rhombohedral YAg3Te3 in R-3, face: (1 0 1); a search for surface states (r²SCAN+rVV10); calculated total extent of surface states into the band gap 0.00 eV; calculated band gap narrowing due to occupied surface states 0.00 eV; calculated energy depth to which empty surface states extend into the bandgap 0.00 eV
orthorhombic ZnBeO2 in Pna2_1; a search for surface states (r²SCAN) (remark: may differ on a face or cut of like energy); calculated total extent of surface states into the band gap 0.24 eV; calculated band gap narrowing due to occupied surface states 0.24 eV; calculated energy depth to which empty surface states extend into the bandgap 0.00 eV
AgMgGaSe3 in C2221; a search for surface states (r²SCAN) (remark: may differ on a face or cut of like energy); calculated total extent of surface states into the band gap 0.00 eV; calculated band gap narrowing due to occupied surface states 0.00 eV; calculated energy depth to which empty surface states extend into the bandgap 0.00 eV
orthorhombic Ga2AlN3 in Imm2, face: (1 0 0); a search for surface states (r²SCAN); calculated total extent of surface states into the band gap 0.49 eV; calculated band gap narrowing due to occupied surface states 0.24 eV; calculated energy depth to which empty surface states extend into the bandgap 0.25 eV
cubic CaIn2O4 in Fd-3m, face: (1 0 0), atoms: as cut; a search for surface states (r²SCAN); calculated total extent of surface states into the band gap 2.36 eV; calculated band gap narrowing due to occupied surface states 1.22 eV; calculated energy depth to which empty surface states extend into the bandgap 1.14 eV
orthorhombic NdP3O9 in C222_1, face: (1 1 0); a search for surface states (r²SCAN) (remark: 4f levels left out); calculated total extent of surface states into the band gap 1.03 eV; calculated band gap narrowing due to occupied surface states 0.56 eV; calculated energy depth to which empty surface states extend into the bandgap 0.48 eV
rhombohedral Mg3MoO6 in R-3; a search for surface states (r²SCAN) (remark: may differ on a face or cut of like energy); calculated total extent of surface states into the band gap 0.71 eV; calculated band gap narrowing due to occupied surface states 0.60 eV; calculated energy depth to which empty surface states extend into the bandgap 0.11 eV
wurtzite-derived Zn3MoN4, face: (1 0 0); a search for surface states (r²SCAN); calculated total extent of surface states into the band gap 0.55 eV; calculated band gap narrowing due to occupied surface states 0.54 eV; calculated energy depth to which empty surface states extend into the bandgap 0.01 eV
monoclinic Cu2SiTe3 in Cc; a search for surface states (r²SCAN+rVV10) (remark: may differ on a face or cut of like energy; a narrow gap among heavy atoms, without spin-orbit coupling); calculated total extent of surface states into the band gap 0.40 eV
pyrochlore Dy2Sn2O7, face: (1 0 0); a search for surface states (r²SCAN) (remark: 4f levels left out); calculated total extent of surface states into the band gap 2.34 eV; calculated band gap narrowing due to occupied surface states 0.25 eV; calculated energy depth to which empty surface states extend into the bandgap 2.09 eV
monoclinic Cd2ZnSe3 in Cc; a search for surface states (r²SCAN+rVV10) (remark: may differ on a face or cut of like energy); calculated total extent of surface states into the band gap 0.00 eV; calculated band gap narrowing due to occupied surface states 0.00 eV; calculated energy depth to which empty surface states extend into the bandgap 0.00 eV
beta-Sr2SiO4 in P2_1/c, face: (1 0 -1); a search for surface states (r²SCAN); calculated total extent of surface states into the band gap 1.35 eV; calculated band gap narrowing due to occupied surface states 0.18 eV; calculated energy depth to which empty surface states extend into the bandgap 1.17 eV
monoclinic OsSbTe in P2_1/c, face: (1 0 0); a search for surface states (r²SCAN); calculated total extent of surface states into the band gap 0.97 eV
CdGeN2 in Pna21, face: (0 1 0); a search for surface states (r²SCAN) (remark: may differ on a face or cut of like energy); calculated total extent of surface states into the band gap 0.21 eV; calculated band gap narrowing due to occupied surface states 0.21 eV; calculated energy depth to which empty surface states extend into the bandgap 0.00 eV
orthorhombic BeSiN2 in Pna21, face: (1 0 0); a search for surface states (r²SCAN); calculated total extent of surface states into the band gap 2.97 eV; calculated band gap narrowing due to occupied surface states 0.95 eV; calculated energy depth to which empty surface states extend into the bandgap 2.02 eV
dolomite-type MgSn(BO3)2, face: (1 0 4), atoms: as cut; a search for surface states (r²SCAN); calculated total extent of surface states into the band gap 2.97 eV; calculated band gap narrowing due to occupied surface states 1.29 eV; calculated energy depth to which empty surface states extend into the bandgap 1.68 eV
alarsite (AlAsO4), face: (0 1 2), atoms: as cut; a search for surface states (r²SCAN); calculated total extent of surface states into the band gap 4.37 eV; calculated band gap narrowing due to occupied surface states 2.83 eV; calculated energy depth to which empty surface states extend into the bandgap 1.54 eV
orthorhombic ZnBeGe2N4 in Pmn2_1; a search for surface states (r²SCAN); calculated total extent of surface states into the band gap 0.16 eV; calculated band gap narrowing due to occupied surface states 0.07 eV; calculated energy depth to which empty surface states extend into the bandgap 0.09 eV
orthorhombic CuMgInTe3 in C222_1; a search for surface states (r²SCAN+rVV10) (remark: may differ on a face or cut of like energy); calculated total extent of surface states into the band gap 0.05 eV; calculated band gap narrowing due to occupied surface states 0.05 eV; calculated energy depth to which empty surface states extend into the bandgap 0.00 eV
stannite Cu2ZnGeS4 in I-42m, face: (1 0 2); a search for surface states (r²SCAN+rVV10); calculated total extent of surface states into the band gap 0.25 eV; calculated band gap narrowing due to occupied surface states 0.00 eV; calculated energy depth to which empty surface states extend into the bandgap 0.25 eV
tetragonal BaPt2S3 in P4_12_12; a search for surface states (r²SCAN) (remark: may differ on a face or cut of like energy); calculated total extent of surface states into the band gap 1.25 eV